(110) AlRu3Ta4 surface [P4/mmm], t_film = 8.5 Å by DFT-PBEsol => work function 4.5 eV
(11-20) NO2Ti6 surface [P-31m], t_film = 10.2 Å by r²SCAN+D3(BJ) => work function 3.5 eV
(010) Al5NiRh6 surface [Cmmm], t_film = 12.6 Å by N12 => work function 4.6 eV
(11-20) N2NbSc surface [P63/mmc], t_film = 6.1 Å by AM05 => work function 2.6 eV